{"formula": "PdCo₂", "sg": "P6̄2m", "case": "neutral v_Pd, 36 atoms/cell", "xc": "DFT (r2SCAN)", "remark": "doubtful", "total spin moment m_s of the cell [Bohr magnetons]": 49.27}
{"formula": "In₂BaTe₄(101) surface", "sg": "P4/nbm", "case": "10.9 Å thick", "xc": "vdW-DF3-opt2", "EA [eV]": 4.31}
{"formula": "NaRbSe(100) surface", "sg": "P4/nmm", "case": "9.6 Å thick", "xc": "hybrid DFT (HSE06)", "computed energy gap [eV]": 2.50}
{"formula": "V2GaC", "sg": "P63/mmc", "case": "(11-20) surface, 4.4 Å film", "xc": "hybrid DFT (HSE06)", "remark": "doubtful: it includes the strain energy of another functional's geometry", "surface energy [J m-2]": 2.49}
{"formula": "WCrN₂", "sg": "Cm", "xc": "PBEsol+DMFT", "long-time d-shell moment in the paramagnet (maximum over sites) [Bohr magnetons]": 2.356, "max. d-shell μ_inst [Bohr magnetons]": 2.796}
{"formula": "Y₂NO", "sg": "R3̄m", "case": "As_N, substituted fraction x = 1/7", "xc": "DFT-LDA", "remark": "doubtful: it includes the strain energy of another functional's geometry", "substitution energy E_sub [eV]": 3.87}
{"formula": "Mn2FeInN", "sg": "P4/mmm", "case": "neutral Mn vacancy, 30-atom cell, from the pure elements", "xc": "DFT (r2SCAN)", "defect formation enthalpy ΔH_f [eV]": 0.32}
{"formula": "AlPtCoMn", "sg": "F4̄3m", "xc": "DFT (r2SCAN)", "total magnetic moment per atom [μ_B/atom]": 1.26}
{"formula": "Fr3FeF6", "sg": "Fm-3m", "case": "(110) surface, 10.1 Å film", "xc": "hybrid DFT (HSE06)", "surface energy [J m-2]": 0.23}
{"formula": "V₂Sc₂As₃PO₁₆", "sg": "Cm", "xc": "PET-OMat-S (machine-learned potential)", "incompressibility [GPa]": 84}
{"formula": "TiZr₃S₈", "case": "As_S (next to 1 Ti and 2 Zr) in a sheet, substituted fraction x = 1/24", "xc": "PET-OMAD-S (machine-learned potential)", "substitution energy E_sub [eV]": 2.40}
{"formula": "Sn₁₅BeRu₈", "sg": "Imm2", "xc": "DFT (r2SCAN)", "unit cell dimension a [Å]": 8.927, "cell parameter along the b axis [Å]": 11.54, "lattice parameter c [Å]": 9.007}